DFT results

Q: What does HSE06+SOC give for holes in TeO3 [Pnna]?
A: The S (900 K, doping 1e+18 cm⁻³) is 802 μV/K, the S (900 K, doping 1e+19 cm⁻³) is 603 μV/K, the S (900 K, doping 1e+20 cm⁻³) is 406 μV/K and the S (900 K, doping 1e+21 cm⁻³) is 213 μV/K.

Task: estimate the r²SCAN+SOC result for holes in Cu2InAlSe3S [P1] (remark: The undoped crystal's own electrons and holes change the coefficient by 10 μV/K or more up to 10¹⁹ per cm³ at 900 K, and the second set's often at heavier doping and lower temperature too. Those values hang on the gap, and on giving electrons and holes the same relaxation time. r2SCAN usually makes a gap too narrow. HSE06 gives these bands a gap of 1.55 eV).
Answer: S (900 K, doping 1e+18 cm⁻³) 80 μV/K, S (900 K, doping 1e+19 cm⁻³) 556 μV/K, S (900 K, doping 1e+20 cm⁻³) 378 μV/K and S (900 K, doping 1e+21 cm⁻³) 193 μV/K

Q: What does r²SCAN+SOC give for p-type transport in MgBeSi2P4 [I-4, no. 82]?
A: The S (900 K, doping 1e+18 cm⁻³) is 768 μV/K, the S (900 K, doping 1e+19 cm⁻³) is 570 μV/K, the S (900 K, doping 1e+20 cm⁻³) is 373 μV/K and the S (900 K, doping 1e+21 cm⁻³) is 187 μV/K.

Q: What does DFT-HSE06 give for electrons in the conduction band of PrSF [P4/nmm, no. 129]?
A: The S (900 K, doping 1e+18 cm⁻³) is -526 μV/K, the S (900 K, doping 1e+19 cm⁻³) is -329 μV/K and the S (900 K, doping 1e+20 cm⁻³) is -148 μV/K.